Computed values

Compound  System  Method  Remark  Result
a free-standing (111) film of 5 cation layers cut from polar orthorhombic (Pca21) Hf0.5Zr0.5O2  polar axis c, Hf and Zr in alternate planes, at -3% biaxial strain, with 1 × (OH⁻ added on the positive face and H⁺ added on the negative face) per 43 Å² cell  r2SCAN+rVV10  not checked against measurements  percentage change from bulk in the separation of cation layers 1 and 2 (labelled from the positively polarised face) 0.1 %; percentage change from bulk in the separation of cation layers 2 and 3 (labelled from the positively polarised face) -0.3 %; percentage change from bulk in the separation of cation layers 3 and 4 (labelled from the positively polarised face) 0.1 %; percentage change from bulk in the separation of cation layers 4 and 5 (labelled from the positively polarised face) -0.1 %
NH2/OH/NH-terminated amorphous Si2N2O (1.7, 3.4 and 3.4 groups/nm², respectively)  reaction O-H* + SiH4 → O-SiH3* + H2, at a gas pressure of 10 Pa, in a 1.18 nm² simulation cell  transition-state theory on ωB97M-V//r2SCAN+rVV10  r2SCAN+rVV10 missed its lab check on sticking probabilities; its edge-sharing tetrahedra may be unusually reactive; one patch of a glass that a learned potential made; the slab has a lower form  log10 of net reaction events per site per second at 150 °C, disregarding competing reactions -12.4; log10 of net reaction events per site per second at 250 °C, disregarding competing reactions -9.7; log10 of net reaction events per site per second at 350 °C, disregarding competing reactions -7.9; log10 of net reaction events per site per second at 450 °C, disregarding competing reactions -6.5
gaseous InO2  name: indium dioxide  PBE0-D3(BJ)//ωB97X-D3(BJ)  not checked against measurements  vertical IE 9.66 eV; electron affinity at the fixed neutral geometry 3.25 eV; AEA 3.39 eV; VDE (anion) 3.40 eV
gas-phase conversion of SiH(CH3)3 to Si(CH3)3(OCHO) via protonolysis by HCOOH with release of H2  -  CCSD(T)//ωB97X-D3(BJ)  -  Δ_rH(298 K) -98.2 kJ/mol
α-cristobalite SiO2 (101) with silanol number α_OH = 4.9 nm⁻² (single silanols)  C atom (in C3H8Si; bonded to 3 H and Si; one of 2 alike) of the adsorbed product of the step O-SiMe3* + H → O-SiMe2(CH2)* + H2 (earlier: SiMe3(NMe2) binds at O-H and loses NMe2 as HNMe2), θ = 0.61 nm⁻²  r2SCAN ΔSCF on r2SCAN+rVV10 geometries  its lab check passed, but had no case like this; the product may have lower forms  carbon 1s ionisation energy referred to the adsorbate-free surface's vacuum level after calibration against a single measured line 289.73 eV
SiH3* on Si-terminated CoSi2(111) precovered with 16.1 Si*/nm²  1.12 nm² surface supercell  r2SCAN+rVV10//rev-vdW-DF2  the same calculation in rev-vdW-DF2 missed its lab check on clean surfaces  E_f (vs. SiH4(g), H2(g)) -0.81 eV; ΔΔE_ads vs. clean surface (positive = weaker binding) 0.20 eV
short-circuited capacitor of orthorhombic Pca2_1 HfO2(001) with TaN(001) electrodes  8 cation planes thick, rock-salt TaN strained to fit the film, abrupt single-domain model, polarization counted from cubic fluorite, at the interface that the polarization points toward  r2SCAN+rVV10  not checked against measurements; the electrode is strained by up to 6.4%; an electrode reconstructed; the film reconstructed here  N_contacts/A for Hf(film)–Ta(electrode) 28.7 per nm²; closest Hf(film)···Ta(electrode) contact 3.06 Å; mean interfacial bond length between film Hf and electrode Ta 3.46 Å
Mo(110), with half a layer of O in threefold hollows (2×1)  surface Mo atom (bonded to O and 10 Mo, and to C of the adsorbate; 1.0 Å below the adsorbate-free surface's top heavy atom) beside reacted ZnEt2 (split into C2H5Zn (on Mo) and C2H5 (on Mo)), coverage 0.89 per nm²  r2SCAN on r2SCAN+rVV10 geometries  other products may be lower  atoms-in-molecules (AIM) charge on Mo in the ground state 0.60 e; Bader charge on Mo in the core-hole state, including the charge of the hole 0.14 e
gas-phase ion-pair formation e⁻ + SiMe(OEt) → Si(OEt)⁺ + CH3⁻ + e⁻  -  ωB97M-V//ωB97X-D3(BJ)  not checked against measurements  thermochemical threshold E_th(0 K) 9.07 eV
diamond cubic silicon  (Sb_Si–O_i) defect complex, charge +1, C1 but nearly Cs symmetry, local vibrational mode: the highest of 2, an asymmetric Si-O-Si stretch  PBEsol at r2SCAN's lattice  -  harmonic mode frequency ω (64-site supercell, Brillouin zone sampled at one point) 1083 cm^-1
dissociation of adsorbed CH3CH2CH into CH3CH2C* and H* on Al-terminated Al3Ti(110)  -  harmonic transition-state theory on r2SCAN+rVV10//rev-vdW-DF2  the same calculation in rev-vdW-DF2 missed its lab check on barriers  log10(k_f/s⁻¹) at 200 °C 8.7; log10(k_f/s⁻¹) at 300 °C 9.5; log10(k_f/s⁻¹) at 400 °C 10.1; log10(k_rev/s⁻¹) at 300 °C, per site at unit coverages 10.7
C in place of one N atom 4.8 Å below the N-terminated ε-TaN(10-11) surface  -  BEEF-vdW on rescaled rev-vdW-DF2 geometries  the same calculation in rev-vdW-DF2 missed its lab check on pure metals; run without spin, though it may be magnetic  substitution energy (C taken from gaseous CH4 minus 2 H2, N returned to gaseous NH3 minus 3/2 H2) 1.71 eV
ZrO2:Gd,Ti (P21/c monoclinic), Gd on 6.25% and Ti on 3.12% of cation sites, compensating vacancies on 1.56% of O sites  relaxed lattice parameters and positions (zero stress), one Zr29Gd2TiO63 SQS, no configurational averaging  DFT (r2SCAN)  not checked against measurements  average high-frequency dielectric constant ε_∞ 4.81
gas-phase ion-pair formation e⁻ + EtPO3H2 → CH3CHP(O)(OH)2⁺ (rearranged) + H⁻ + e⁻  parent molecule: ethylphosphonic acid  CCSD(T)//ωB97X-D3(BJ)  not checked against measurements  thermochemical threshold E_th(0 K) 9.85 eV
monolayer α-In2Se3 (tetrahedral side down) atop monolayer α-In2Se3 (tetrahedral side up) in the AcBbA BcCaB arrangement  compressive normal stress of 2 GPa across the layers, letters run bottom to top, capital letters denote anions  rev-vdW-DF2  not checked against measurements; a layer's own planes slip at some shifts, so it may keep its form only by symmetry  electrostatic potential offset between vacuum plateaus (top minus bottom) -16.3 mV; ω_shear (rigid layers) 17.7 cm^-1; interlayer breathing frequency ω_LB in the rigid-layer model 31.1 cm^-1; interlayer electrostatic potential difference (top minus bottom, averaged over each layer's atoms) -16.1 mV
amorphous HfO2 with a surface OH density of 6.7 nm⁻²  surface Hf atom (bonded to 6 O, and to N of the adsorbate; 3.2 Å below the adsorbate-free surface's top heavy atom) beside intact adsorbed pyridine, θ = 0.84 nm⁻²  HSE06 ΔSCF on r2SCAN+rVV10 geometries  its lab check passed, but had no case like this; one small patch, and a learned potential made the glass; less sure for a transition metal in a compound  Hf 4f7/2 core-level shift with respect to the substrate line 0.28 eV